When He hopping between interstitial positions in cubic Al1 Ru1 in Pm-3m (He surrounded by 1 Ru and 2 Al at the rate-determining saddle point for three-dimensional diffusion) is calculated with r2SCAN meta-GGA, the d_min(He-Ru) is 1.66 Å, the d_min(He-Al) is 1.97 Å, the distance from He to the nearest ideal Ru lattice site is 1.36 Å and the jump length λ of the helium atom is 2.11 Å.